DFT results

Formula & Case & Functional & Result \\
\hline
clean Si(001)-2×1, with its top three layers of Ge & reaction SiH3CH3(g) → SiH2CH3* + H* (dissociative adsorption) at the two atoms of one dimer (bare Ge and bare Ge), 2.36 nm² cell & r²SCAN+rVV10 & length of the new Si-Ge bond in the product 2.37 Å; length of the new H-Ge bond in the product 1.54 Å \\
otherwise H-covered Ge(110) & reaction SiH3Cl(g) → SiH3* + Cl* (dissociative adsorption) at two bonded surface atoms (bare Ge and bare Ge), 1.36 nm² cell & r²SCAN+rVV10 & length of the new Si-Ge bond in the product 2.39 Å; length of the new Cl-Ge bond in the product 2.21 Å \\